Computed values

HSE06 hybrid DFT predicts that neutral interstitial H in ordered Rb1.5K0.5ZnGe (Pm, monoclinic) (supercell size: 32 atoms) (remark: doubtful) has a net spin moment of the cell of 1 μB.
vdW-DF2 gives NiCdF6 (R-3, rhombohedral) a median energy of the optical transitions of 3.256 eV.
DFT (PBEsol) predicts that neutral interstitial H in Na4FeO3 (Cc, monoclinic) (supercell size: 48 atoms) has a largest shift of a host atom of 0.623 Å.
HISS predicts that a neutral O interstitial in Zr2Ti3C5 (R-3m) (40-atom cell) has a density of states within about 0.4 eV of the Fermi level of 0.095 states/eV per atom.
r2SCAN meta-GGA gives Eu2Cu3AuGe4 (C222) a theoretical band gap of 0.00 eV.
r2SCAN meta-GGA predicts that Ta-site Se in double perovskite Sr2AlTaO6 (1/4 substitution) has a substitution energy of 10.68 eV.
vdW-DF-cx gives the (110) surface of YMoN3 (P21/m) (11.9 Å film) (remark: doubtful: it includes the strain energy of another functional's geometry) a surface energy of 1.07 J/m².
r2SCAN meta-GGA gives a neutral Si vacancy (8-fold site) in Ru4Ge3Si3 (C2) (40-atom cell) a theoretical widest gap near the Fermi level of 0.273 eV.
DFT (PBEsol) predicts that a (100) surface slab of BaMgIn3 (≈7 Å thick, In → Ga substitution at the outermost In sites) has a mean distance to the nearest neighbour of 2.922 Å, a height between the outermost atoms of 4.849 Å and a distance from a replaced site to the nearest atom of the rest of the film of 2.700 Å.
r²SCAN+rVV10 predicts that Cu-site Mn (5-fold site) in Sr2MgCu3As4 (C222, orthorhombic) (1/9 substitution) (remark: doubtful: it includes the strain energy of another functional's geometry) has a substitution energy of -0.09 eV.
PET-OMat-S (machine-learned potential) predicts that a neutral Si vacancy defect in ordered Sn0.5Ge0.25Si0.25 (P-3m1, trigonal) (32-atom supercell, referenced to the pure elements) has a formation energy of -0.23 eV.
DFT-LDA predicts that Hf-site Ti (3-fold site) in ordered Hf2Se0.5S0.5 (P-6m2, hexagonal) (1/16 substitution) has a density of states within about 0.4 eV of the Fermi level of 0.512 states/eV per atom.
PET-OMAD-S (machine-learned potential) gives La-site Sr (14-fold site) in LaRhSn2 (C2/m, monoclinic) (1/8 substitution) a substitution energy of 0.50 eV.
MACE-MPA-0 (machine-learned potential) predicts that CaRhSi(100) surface (P4/nmm, tetragonal) (14.3 Å thick film) has a surface energy of 1.03 J/m².
PBEsol+DMFT gives inverse Heusler Mn2CoSb(110) surface (8.3 Å thick film) a largest lasting moment of a d shell in the paramagnet of 3.697 μB and a largest instantaneous moment of a d shell of 3.812 μB.
DFT (PBEsol) gives TiNb2Mn3 (P4/mmm, tetragonal) a density of states within about 0.2 eV of the Fermi level of 0.699 states/eV per atom, a spin polarisation near the Fermi level of -10.01 %, a shear modulus (Hill average) of 88.19 GPa, a Young's modulus (Hill average) of 233.6 GPa, an elastic constant C11 of 419.6 GPa and an elastic constant C12 of 124.0 GPa.
MEAM (force field) gives Fe3Co2Ni (P4mm, tetragonal) a bulk modulus of 195 GPa.
r2SCAN meta-GGA gives a neutral Mg-on-Cd antisite (site 2 of 5) in ordered Mg0.375Cd0.625S (R3m, rhombohedral) (48-atom supercell, referenced to the pure elements) a formation energy of -1.73 eV.
HSE06 hybrid DFT gives ordered In1.5Ga1.5S4 (Imm2, orthorhombic) a density of states within about 0.4 eV of the Fermi level of 0.246 states/eV per atom.
EAM (force field) gives W2Ni5Pt (Fmmm, orthorhombic) (small pair separation) an interaction energy of the pair (negative for attraction) of 0.232 eV.
DFT (PBEsol) gives ZnSnO3(010) surface (Pnc2, orthorhombic) (15.6 Å thick film) an electron affinity of 5.13 eV.
LAK gives Ti2SnS6 (P-31m, trigonal) (remark: doubtful: it includes the strain energy of another functional's geometry) a formation energy of -1.11 eV per atom.
DFT (PBEsol) predicts that a neutral W vacancy in TiW2 (Fd-3m) (24-atom cell, Ti-rich) has a formation energy of 3.19 eV.
HSEsol gives ordered Cd2Si0.5Ge0.5Se4 (Amm2, orthorhombic) a theoretical band gap of 2.25 eV.
DFT (PBEsol) gives the (100) surface of Ru2PtCuAl2 (Cmmm) (8.3 Å film) a surface energy of 2.37 J/m².
r²SCAN+D3(BJ)-ATM gives NaBC (P63/mmc, hexagonal) a formation energy of -0.17 eV per atom.
PBEsol+D3(BJ) gives Li substituting for Cd in CdSe (Fm-3m) (25% Li) a theoretical gap between filled and empty levels of 0.000 eV.
r2SCAN meta-GGA gives Au2Zn2In (P4/mbm) a lattice constant a of 7.889 Å, a lattice constant c of 2.883 Å, a density of 11.84 g/cm³, a mean distance to the nearest neighbour of 2.733 Å and a shortest distance between two atoms of 2.696 Å.
r²SCAN+rVV10 predicts that the (110) surface of TaMoNiAl (F-43m) (10.8 Å film) has a density of states within about 0.2 eV of the Fermi level of 0.715 states/eV per atom.
r2SCAN meta-GGA gives La4Y2Sn3N2 (Imm2, orthorhombic) a formation energy of -1.18 eV per atom.
DFT (PBEsol) gives HfV2B6(10-10) surface (P6/mmm, hexagonal) (13.7 Å thick film) a density of states within about 0.2 eV of the Fermi level of 0.368 states/eV per atom.
PET-MAD-S 1.6 (machine-learned potential) gives Ti2Te3(010) surface (C2/m, monoclinic) (5.6 Å thick film) a surface energy of 0.74 J/m².